Computed values

* Pt4Si3SnSr2 [P-4m2, No. 115], Mössbauer hyperfine parameters of 119Sn: DFT-r2SCAN δIS (Sn, rel. to CaSnO3 or SnO2) 1.64 mm/s, electric quadrupole splitting at the tin nucleus 1.22 mm/s, EFG tensor eigenvalue Vzz for Sn -14.7 ×10²¹ V/m², asymmetry parameter of the electric field gradient at Sn 0.00
* In2SnSr2 [C2/m, No. 12], Mössbauer hyperfine parameters of 119Sn: DFT-r2SCAN δIS (Sn, rel. to CaSnO3 or SnO2) 1.91 mm/s, electric quadrupole splitting at the tin nucleus 0.58 mm/s, EFG tensor eigenvalue Vzz for Sn -6.46 ×10²¹ V/m², asymmetry parameter of the electric field gradient at Sn 0.68
* K2Li2SnTe4 [Fmm2], 119Sn Mössbauer spectrum: r2SCAN+rVV10 δIS (Sn, rel. to CaSnO3 or SnO2) 1.78 mm/s, electric quadrupole splitting at the tin nucleus 0.15 mm/s, EFG tensor eigenvalue Vzz for Sn -1.85 ×10²¹ V/m², asymmetry parameter of the electric field gradient at Sn 0.05
* Pd4Cu3Sn [P4/mmm], 119Sn Mössbauer spectrum: DFT-r2SCAN δIS (Sn, rel. to CaSnO3 or SnO2) 1.42 mm/s, electric quadrupole splitting at the tin nucleus -0.20 mm/s, EFG tensor eigenvalue Vzz for Sn 2.37 ×10²¹ V/m², asymmetry parameter of the electric field gradient at Sn 0.00
* CoSnF4 [C2], 119Sn Mössbauer spectrum: DFT-r2SCAN δIS (Sn, rel. to CaSnO3 or SnO2) 3.58 mm/s, electric quadrupole splitting at the tin nucleus 1.90 mm/s, EFG tensor eigenvalue Vzz for Sn -22.1 ×10²¹ V/m², asymmetry parameter of the electric field gradient at Sn 0.49
* Au4PdSn [C2/m, No. 12], Mössbauer hyperfine parameters of 119Sn: DFT-r2SCAN δIS (Sn, rel. to CaSnO3 or SnO2) 2.07 mm/s, electric quadrupole splitting at the tin nucleus 0.91 mm/s, EFG tensor eigenvalue Vzz for Sn -10.7 ×10²¹ V/m², asymmetry parameter of the electric field gradient at Sn 0.40
* InMg3Sn4 [P4/mmm, No. 123], Mössbauer hyperfine parameters of 119Sn: DFT-r2SCAN δIS (Sn, rel. to CaSnO3 or SnO2) 2.58 mm/s, electric quadrupole splitting at the tin nucleus 0.68 mm/s, EFG tensor eigenvalue Vzz for Sn -7.97 ×10²¹ V/m², asymmetry parameter of the electric field gradient at Sn 0.46
* In2SnBi [P4/mmm], 119Sn Mössbauer spectrum: r2SCAN+rVV10 δIS (Sn, rel. to CaSnO3 or SnO2) 2.94 mm/s, electric quadrupole splitting at the tin nucleus 0.37 mm/s, EFG tensor eigenvalue Vzz for Sn -4.49 ×10²¹ V/m², asymmetry parameter of the electric field gradient at Sn 0.00